MoSbO5 (Pc)
functional: r²SCAN+rVV10
density: 5.65 g/cm³
energy above competing phases: 22 meV/atom
cohesive energy: 5.14 eV/atom

tetragonal Bi₅Ta₃ (P4/mmm)
functional: r²SCAN+rVV10
density: 11.77 g/cm³
energy above competing phases: 46 meV/atom
cohesive energy: 4.67 eV/atom
states at Fermi level: 0.78 per eV per atom

rhombohedral Ag₃F₁₂Fe₃O₃Sc₂ (R32)
functional: r2SCAN
density: 4.32 g/cm³
energy above competing phases: 79 meV/atom
cohesive energy: 4.70 eV/atom

monoclinic MoO₆YZn₂ (P2₁/c)
functional: r2SCAN
density: 5.15 g/cm³
energy above competing phases: 169 meV/atom
cohesive energy: 5.23 eV/atom